monoclinic HgC₄N₂H₄Br₂ in C2/m, no. 12, (1 0 0) slab, 17.9 Å slab by MS2 -> EA 3.64 eV
Li₂KSb, (010) film, thickness: approx. 14 Å, indexing: ordered cell, substitution: In for outermost Li by HISS+SOC -> EA 3.27 eV
Cd2SnGeAs4 in I-4, (100) surface, 12.0 Å film by r²SCAN -> EA 4.11 eV
Cs2LiSb in Cmcm, (010) surface, 17.5 Å film by SG4 -> EA 1.66 eV
ZnTe, (1 1 0) slab, 12.8 Å slab by r²SCAN -> EA 3.27 eV; vs measured: ZnTe (F-43m): electron affinity = 3.5 eV (approximate value)
monoclinic CsCl₂ in C2/m, no. 12, (0 1 0) slab, 7.1 Å slab by HLE16 -> EA 5.60 eV
monoclinic AlAuS₂ in P2/c, no. 13, (0 1 0) slab, 14.1 Å slab by LDA -> EA 4.23 eV
monoclinic Ga₂S₂Te in Cc, no. 9, (0 1 0) slab, 6.9 Å slab by r²SCAN -> EA 4.27 eV
tetragonal PdSrTe in I4₁md, no. 109, (1 1 0) slab, 18.8 Å slab by SCAN+rVV10 -> EA 3.25 eV
TiO2, (001) film, about 7 Å thick, with Ta for the outermost Ti by LDA -> EA 3.84 eV
orthorhombic Sn₂PbS₂Se in Cmc2₁, no. 36, (1 1 0) slab, 5.7 Å slab by HSE06 -> EA 2.94 eV
monoclinic Ca₂N₂I in C2/c, no. 15, (0 1 0) slab, 8.1 Å slab by LDA -> EA 2.60 eV